Calculated properties

| Compound | Symmetry | Case | Method | Result |
|---|---|---|---|---|
| Cr2Rh3Zn | No. 123 | (110) surface plane, 6.3 Å film | DFT (r2SCAN) | density of states within about 0.2 eV of the Fermi energy 0.757 states/eV per atom; spin polarization near the Fermi level 46.26 %; highest spin magnetic moment among all atomic sites 3.425 μB |
| CrIr2 | No. 189 | neutral vacant iridium site (Vac(Ir)) (12-fold site), 27-atom cell | DFT (PBEsol) | density of states within about 0.4 eV of the Fermi energy 0.998 states/eV per atom |
| Pt5NiAl9 | No. 156 | neutral vacant aluminum site (Vac(Al)) (site 8 of 9), 45-atom cell, from the pure elements | PET-OMat-S (machine-learned potential) | defect formation enthalpy ΔH_f 2.43 eV |
| Ni4Au2Si7 | No. 12 | (001) surface plane, 7.5 Å film | DFT (PBEsol) | density of states within about 0.2 eV of the Fermi energy 0.467 states/eV per atom |